First-principles data

Crystal  Case  Functional  Average hydrogen-bond number ⟨N_HB⟩ (donor: solute, acceptor: outer waters)  Average number of hydrogen bonds accepted from outer-sphere water molecules
aqueous N2H4  singlet; ligand, in any protonation state: hydrazine  B3LYP-D4/C-PCM with 12 explicit outer waters  0.3  2
C5H10NO2⁺ in water  singlet, protonated at amine N and carboxyl O; ligand, in any protonation state: L-prolinate  B3LYP-D4/C-PCM with 12 explicit outer waters  2.7  1.7